Computed values

thermal ALD of Ni2Al3 on Al-terminated Ni2Al3(10-11) from Ni(acac)2, then Al(CH3)3, then H2, doses: 10 Pa for 2 s then 100 Pa for 10 s then 100 Pa for 10 s, with 5 s purges, acac: acetylacetonate; a mean-field microkinetic model on optB88-vdW//rev-vdW-DF2 (worse than guessing on published processes) (remark: this model missed its lab check; the precursor already loosens a ligand as it lands; the model has no sink for the precursor's carbon, so any that stays limits growth; saturation is unsure, as dense layers rebuild the surface; no growth of Ni2Al3, with solid C favoured; that may be false, as this functional puts deposition too far uphill); net Al growth per cycle at 200 °C 0.00 atoms/nm²; net Ni growth per cycle at 200 °C 0.00 atoms/nm²
thermal ALD of CuAl2 on Al-terminated θ-CuAl2(001) from [Cu(Me-amd)]2, then AlH(CH3)2, doses: 10 Pa for 2 s then 100 Pa for 10 s, with 5 s purges, Me-amd: N,N'-dimethylacetamidinate; a mean-field microkinetic model on r²SCAN+rVV10//rev-vdW-DF2 (worse than guessing on published processes) (remark: this model missed its lab check; growth from the precursor alone may be false; the precursor already loosens a ligand as it lands; the model has no sink for the precursor's carbon, so any that stays limits growth; saturation is unsure, as dense layers rebuild the surface; growth, with solid AlN favoured; the co-reactant alone keeps depositing its own metal); net Al growth per cycle at 100 °C 6.5 atoms/nm²; net Cu growth per cycle at 100 °C 3.4 atoms/nm²
thermal ALD process for NiAl with Ni(CH2CHCH2)2 as the first precursor and AlH(CH3)2 as the second reactant on Al-terminated NiAl(100), doses: 10 Pa for 2 s then 100 Pa for 10 s, with 5 s purges; a mean-field microkinetic model on RPBE//rev-vdW-DF2 (worse than guessing on published processes) (remark: this model missed its lab check; growth from the precursor alone may be false; the model has no sink for the precursor's carbon, so any that stays limits growth; saturation is unsure, as dense layers rebuild the surface; no growth of NiAl; that may be false, as this functional puts deposition too far uphill; not yet steady); net Al growth per cycle at 100 °C 0.10 atoms/nm²; net Ni growth per cycle at 100 °C 0.00 atoms/nm²
thermal ALD of CuAl on Al/Cu-terminated η2-CuAl(001) (axes b < c < a) from Cu(dmap)2, then Al(CH3)3, doses: 10 Pa for 2 s then 100 Pa for 10 s, with 5 s purges, dmap: 1-dimethylamino-2-propoxide; a mean-field microkinetic model on optB88-vdW//rev-vdW-DF2 (worse than guessing on published processes) (remark: this model missed its lab check; growth from the precursor alone may be false; the precursor already loosens a ligand as it lands; the model has no sink for the precursor's carbon, so any that stays limits growth; saturation is unsure, as dense layers rebuild the surface; unlimited, CVD-like growth from an endless supply of gas, off the film's composition, with solid C favoured); net Al growth per cycle at 200 °C 0.019 atoms/nm²; net Cu growth per cycle at 200 °C 2.3 atoms/nm²; net Al growth per cycle at 300 °C 1.6 atoms/nm²; net Cu growth per cycle at 300 °C 9.4 atoms/nm²; net Al growth per cycle at 400 °C 180 atoms/nm²; net Cu growth per cycle at 400 °C 630 atoms/nm²
thermal ALD of TiAl on Al-terminated γ-TiAl(110) from Ti(N(CH3)2)4, then Al(N(CH3)2)3, then H2, doses: 10 Pa for 2 s then 100 Pa for 10 s then 100 Pa for 10 s, with 5 s purges; a mean-field microkinetic model on rev-vdW-DF2 (worse than guessing on published processes) (remark: this model missed its lab check; the model has no sink for the precursor's carbon, so any that stays limits growth; saturation is unsure, as dense layers rebuild the surface; no growth of TiAl, with solid TiC favoured; that may be false, as this functional puts deposition too far uphill); net Al growth per cycle at 200 °C 0.00 atoms/nm²; net Ti growth per cycle at 200 °C 0.00 atoms/nm²
RuH2(PF3)4/Al(CH3CH(CH2)CH3)3 thermal ALD process for RuAl on Al/Ru-terminated RuAl(110), doses: 10 Pa for 2 s then 100 Pa for 10 s, with 5 s purges; a mean-field microkinetic model on RPBE//rev-vdW-DF2 (worse than guessing on published processes) (remark: this model missed its lab check; growth from the precursor alone may be false; no growth of RuAl, with solid C favoured; that may be false, as this functional puts deposition too far uphill); net Al growth per cycle at 300 °C 0.0085 atoms/nm²; net Ru growth per cycle at 300 °C 0.00 atoms/nm²; net Al growth per cycle at 400 °C 0.025 atoms/nm²; net Ru growth per cycle at 400 °C 0.00 atoms/nm²
thermal ALD of ZrAl3 on Al-terminated D023-ZrAl3(110) from Zr(N(CH3)2)3Cp, then Al(CH3CH(CH2)CH3)3, doses: 10 Pa for 2 s then 100 Pa for 10 s, with 5 s purges; a mean-field microkinetic model on rev-vdW-DF2 (worse than guessing on published processes) (remark: this model missed its lab check; the model has no sink for the precursor's carbon, so any that stays limits growth; the cycles deposit an excess of the co-reactant's metal, with solid Al4C3 favoured; the co-reactant alone keeps depositing its own metal; not yet steady); net Al growth per cycle at 100 °C 4.8 atoms/nm²; net Zr growth per cycle at 100 °C 0.00 atoms/nm²; net Al growth per cycle at 400 °C 920000 atoms/nm²; net Zr growth per cycle at 400 °C 0.00 atoms/nm²
thermal ALD of Al3Sc on Al/Sc-terminated Al3Sc(111) from Sc(Me-amd)Cp2, then Al(N(CH3)2)3, then H2, doses: 10 Pa for 2 s then 100 Pa for 10 s then 100 Pa for 10 s, with 5 s purges, Me-amd: N,N'-dimethylacetamidinate; a mean-field microkinetic model on optB88-vdW//rev-vdW-DF2 (worse than guessing on published processes) (remark: this model missed its lab check; the model has no sink for the precursor's carbon, so any that stays limits growth; saturation is unsure, as dense layers rebuild the surface; no growth of Al3Sc, with solid ScN favoured; that may be false, as this functional puts deposition too far uphill); net Al growth per cycle at 400 °C 0.043 atoms/nm²; net Sc growth per cycle at 400 °C 0.015 atoms/nm²